Calculated properties

We ran MACE-MPA-0 (machine-learned potential) on BeCd2O3 (Imm2) and found that its bulk modulus is 119 GPa.
We ran MACE-MPA-0 (machine-learned potential) on a sheet of InGaSe2 (+1.5% biaxial strain in its plane) and found that its strain energy E_s is 3.590 meV/atom and its average in-plane stress σ_2D (+ tensile, − compressive) is 1.084 N/m.